First-principles data

Q: What does r2SCAN+rVV10 give for Pb substituting for Ga in Pd7GaAs2 (I4/mmm) (1 in 5)?
A: The DOS within ~0.4 eV of EF is 0.362 states/eV per atom.

Q: What does MS-PBEl give for cubic intermetallic Ta2CrRu (Fm-3m)?
A: The DOS within ~0.4 eV of EF is 0.338 states/eV per atom.